{"formula": "Cd3Te5Zn2", "sg": "R3m, no. 160", "xc": "WC", "mean electron effective mass [electron masses]": 0.07}
{"formula": "N3YZr2", "sg": "I4/mmm, no. 139", "xc": "DFT-PBEsol", "density of states within about 0.2 eV of the Fermi level [states/eV per atom]": 0.266}
{"formula": "Al4Fe3", "sg": "I4/mmm, no. 139", "xc": "DFT (LDA)", "remark": "doubtful: it includes the strain energy of another functional's geometry", "formation energy [eV per atom]": -0.25}
{"formula": "F5Ta", "sg": "P4/n, no. 85", "case": "at the lattice parameters of VF5", "xc": "DD-PBE0", "theoretical band gap [eV]": 10.24}